Simulation summary

r2SCAN+U gives LaBiZnFeO6 (Pc) a quadrupole coupling size (Bi) of 136 MHz, a highest NQR line (Bi) of 20.8 MHz, a field gradient Vzz (Zn) of 11.4 ×10²¹ V/m², a field gradient's asymmetry (Zn) of 0.57, a quadrupole coupling size (Zn) of 33.7 MHz and a highest NQR line (Zn) of 9.57 MHz. r2SCAN predicts that tetragonal SnGaMg2 (P4/mmm) has a quadrupole coupling size (Ga) of 16.4 MHz, a highest NQR line (Ga) of 8.21 MHz, a field gradient Vzz (Sn) of -9.53 ×10²¹ V/m² and a field gradient's asymmetry (Sn) of 0.00. r2SCAN gives orthorhombic GaInPd2Mg2 (Pmc21) a quadrupole coupling size (Ga) of 19.2 MHz and a highest NQR line (Ga) of 10.8 MHz. r2SCAN+rVV10 predicts that monoclinic PaCsTe2Cl (P21/m) has a quadrupole coupling size (Cl) of 5.12 MHz and a highest NQR line (Cl) of 2.69 MHz. r2SCAN+rVV10 predicts that CaHfSe3 (P63/mmc) has a quadrupole coupling size (Hf) of 1184 MHz, a highest NQR line (Hf) of 254 MHz, a field gradient Vzz (Se) of 1.45 ×10²¹ V/m² and a field gradient's asymmetry (Se) of 0.80. r2SCAN+U gives RbGdFeO3 (P21/m) a quadrupole coupling size (Gd) of 621 MHz, a highest NQR line (Gd) of 358 MHz, a field gradient Vzz (Fe) of 23.1 ×10²¹ V/m² and a field gradient's asymmetry (Fe) of 0.28. r2SCAN predicts that tetragonal Sn4ZnMg3Sr2 (P-4m2) has a quadrupole coupling size (Zn) of 2.07 MHz and a highest NQR line (Zn) of 0.620 MHz. r2SCAN gives CsLiTiS3 (Cmcm) a quadrupole coupling size (Li) of 0.046 MHz, a highest NQR line (Li) of 0.024 MHz, a field gradient Vzz (Ti) of 0.94 ×10²¹ V/m², a field gradient's asymmetry (Ti) of 0.62, a quadrupole coupling size (Ti) of 5.63 MHz and a highest NQR line (Ti) of 1.16 MHz.